First-principles data

Formula	Case	Functional	Remark	Outward normal displacement Δz of SiF3 at 69.27 fs [Å]	Outward normal displacement Δz of SiF3 at 84.94 fs [Å]	Outward normal displacement Δz of SiF3 at 101.28 fs [Å]	Outward normal displacement Δz of SiF3 at 117.78 fs [Å]
rearranged form of amorphous SiO2 with OH, then modified (added HF: 5.5 per nm²)	recoil ejection of SiF3 from the surface, kick along the outward normal to the group SiF3 as a whole, which has 2 Si-O bonds to the surface and whose Si lies 1.77 Å below the highest atom, 1.45 nm² cell at 0 K, one trajectory after a recoil of 23.74 eV	r2SCAN molecular dynamics	a learned potential made the glass	3.51	4.01	4.52	5.04